Calculated properties

* α-aluminum oxide (R$\bar{3}$c, rhombohedral), magnesium–germanium complex (Mg$_{\mathrm{Al}}$–Ge$_{\mathrm{Al}}$), defect charge of 0: r2SCAN meta-GGA (remark: such values missed their lab check) initial-state O 1s binding-energy shift from the perfect crystal (mean over 3 atoms 1.5 Å from the defect's centre) 0.22 eV, initial-state O 1s binding-energy shift from the perfect crystal (mean over 3 atoms 2.8 Å from the defect's centre, the lower in value of 2 sorts there) -0.62 eV, initial-state O 1s binding-energy shift from the perfect crystal (mean over 3 atoms 2.8 Å from the defect's centre, the higher in value of 2 sorts there) 0.69 eV
* silicon carbide (SiC) (F$\bar{4}$3m, cubic), P substituting for Si at the C core of a 90° Shockley partial, Burgers vector 1/6⟨112⟩, line along ⟨110⟩, glide plane (111), core structure: glide set, with the double-period reconstruction, one defect per 12.3 Å of line: r2SCAN meta-GGA distance from P to its nearest atom (in the bulk, charge +1) 1.82 Å, Löwdin charge of P (in the bulk, charge +1) 1.29 e
* OH-bearing amorphous HfO$_2$ with 6.7 OH per nm², recoil ejection of Hf(OH) from the surface, Hf(OH) with 6 Hf-O bonds to the surface given 14.71 eV of translational energy straight out along the normal, its Hf starting 2.22 Å under the highest atom, single run in a 1.19 nm² cell at 0 K: r2SCAN molecular dynamics (remark: may be off, as the trajectory didn't conserve energy well; a learned potential made the glass) gain in potential energy (at 14.8 fs) 1.61 eV, gain in potential energy (at 28.3 fs) 2.94 eV, gain in potential energy (at 46.3 fs) 4.12 eV, gain in potential energy (at 64.3 fs) 6.22 eV, gain in potential energy (at 85.3 fs) 7.54 eV, gain in potential energy (at 112.3 fs) 8.07 eV
* zircon-type hafnium orthosilicate, tin replacing hafnium (Sn$_{\mathrm{Hf}}$), total magnetization (μB): 1 for q = -1, 0 for q = -2: HISS + one-dimensional multiphonon theory with HSE06 coupling (remark: one charge is never the lowest (negative U); the repulsion is overstated; such values missed their lab check badly, and real capture can be far faster) direct multiphonon capture cross-section at 300 K (electron capture at charge -1) 1.7e-21 cm²
* uncovered (110) face of molybdenum, band of the in-plane vibration of H bonded to three Mo (mixed with the up-and-down vibration of H bonded to three Mo; 2 modes per cell) at the reacting site before the step SiH3* → SiH2* + H* (earlier: SiH4 dissociates at its bond to H), 1.1 nm² per periodic cell: r2SCAN+rVV10 (remark: not checked against measurements) infrared intensity (per cell, field normal to the surface) 0.1 km/mol
* interstitial O in amorphous In2O3, at a site where it rests at charge 0 as a peroxide ion, with O bonded to In at 2.15 Å, In at 2.40 Å, and O bonded to In at 2.20 Å, In at 2.23 Å, In at 2.26 Å, Fermi level at the conduction band minimum, against ½O2: HSE06 (relaxed in HSE06) (remark: a learned potential made the glass; not checked against measurements, and a related check on crystals missed; one site in one model; a lower form of another sort isn't counted) formation energy (charge -1) 1.08 eV
* gaseous MnCl(CO), name: carbonylchloromanganese: G0W0@ωB97X-D3(BJ)//ωB97X-D3(BJ) (remark: not checked against measurements) binding energy of occupied level 1 (counted from the highest, with levels of like energy grouped) 7.4 eV, binding energy of occupied level 2 (counted from the highest, with levels of like energy grouped) 10.3 eV, binding energy of occupied level 3 (counted from the highest, with levels of like energy grouped) 10.5 eV, binding energy of occupied level 4 (counted from the highest, with levels of like energy grouped) 10.6 eV, binding energy of occupied level 5 (counted from the highest, with levels of like energy grouped) 11.2 eV, binding energy of occupied level 6 (counted from the highest, with levels of like energy grouped) 11.2 eV
* single Cu adatom on Cu(110) under 3% biaxial compressive strain: transition-state theory on PBEsol with r2SCAN+rVV10's prefactor (remark: not checked against measurements; the prefactor is assumed, and may be tenfold off) rate per path of exchange with a surface atom (25 °C) 1.7e+08 s⁻¹, rate per path of exchange with a surface atom (100 °C) 1.3e+09 s⁻¹, rate per path of exchange with a surface atom (250 °C) 1.3e+10 s⁻¹, rate per path of exchange with a surface atom (400 °C) 4.7e+10 s⁻¹
* uncovered (111) face of aluminum, adsorbed product of the step OMe* → O* + CH3* (earlier: OMe is adsorbed alone), surface concentration Γ = 0.91 nm⁻²: r2SCAN on r2SCAN+rVV10 geometries (remark: the product may have lower forms) work function with the adsorbate 4.16 eV
* CCCHCC adsorbed on Al/Co-terminated CoAl(110) precovered with 3.3 I per nm², 0.91 nm² cell: rev-vdW-DF2 net Bader charge on the adsorbate -2.30 e, work function change on adsorption 0.11 eV, highest harmonic wavenumber of the adsorbate 3032 cm-1
* amorphous In-Ga-Zn oxide (In:Ga:Zn = 2:1:3), O atom (bonded to 2 In and 2 Zn; 3.97 Å from the defect) at interstitial H (charge -1; as H on metal; nearest metals Zn at 1.6 Å, Zn at 1.7 Å, Ga at 2.5 Å, Zn at 2.5 Å and Ga at 3.0 Å): HSE06 on r2SCAN geometries (remark: such values missed their lab check; a learned potential made the glass; usually not the lowest form at this charge) quadrupole coupling C_Q of ¹⁷O 3.14 MHz
* aqueous oxidation of the Ge-Ge bond of Ge(OGeH3)(GeH3)2-GeH3 (a cluster model of germanium under its native oxide) by HO2⁻, 1 M etchant, +3 explicit H2O, multi-step oxidation: LC-ωPBE-D3(BJ)/SMD//B3LYP-D4 (remark: this method missed its lab check; the change with temperature is unreliable; ωB97M-V's barriers for Ge and SiGe are far above those from measured etch rates) log10 of the Eyring rate per bond in s⁻¹ (80 °C, 1 mol/L of etchant) -4.4
* Ni(CO)4 adsorbed on Al-terminated Ni2Al3(10-11): RPBE//rev-vdW-DF2 (remark: the same calculation in rev-vdW-DF2 missed its lab check) adsorption energy (negative if bound) -0.37 eV, formation energy (against Ni(s), CH4(g), H2O(g) and H2(g)) 7.85 eV
* clean AlN(10$\bar{1}$0), F atom (bonded to Al of the surface; the lower in binding energy of 2 such; one of 2 alike) of reacted hexafluorobutadiene (split into 3 × F (on Al) and C4F3 (on Al and N)), surface concentration Γ = 1.08 nm⁻²: PBEsol ΔSCF on r2SCAN+rVV10 geometries (remark: not checked against measurements; other products may be lower) core-level F 1s binding-energy shift (relative to F bonded to C in gaseous C4F6, a weighted mean over 6 such atoms) -5.32 eV
* amorphous Ga-Zn mixed oxide with a molar Ga-to-Zn ratio of 2:1, Zn atom (bonded to 4 O; 3.26 Å from the defect) at an O vacancy holding two H (charge 0; as two H on metals; the missing O was bonded to 3 Ga; nearest metals Ga at 1.8 Å, Ga at 2.1 Å, Ga at 2.2 Å, Zn at 3.4 Å and Ga at 3.5 Å): r2SCAN meta-GGA (remark: not checked against measurements; a learned potential made the glass; with the core hole its sign may differ) initial-state Zn 1s binding-energy shift (relative to its element's mean in the defect-free film) -0.21 eV, initial-state Zn 1s binding-energy shift (relative to the same atom without the defect) 0.03 eV
* amorphous In-Ga mixed oxide with a molar In-to-Ga ratio of 1:2, In atom (with a share of the trapped electrons; neighbours O at 2.13, 2.15, 2.16 and 2.18 Å; nearest metal Ga at 2.55 Å; 2.09 Å from the defect) at an O vacancy (charge 0; the missing O was bonded to 2 In and 1 Ga; nearest metals Ga at 1.4 Å, In at 2.1 Å, In at 2.5 Å, Ga at 2.9 Å and Ga at 3.3 Å): HSE06 ΔSCF on r2SCAN geometries (remark: not checked against measurements; a learned potential made the glass) core-level In 3d binding-energy shift (relative to its element's mean in the defect-free film) -0.86 eV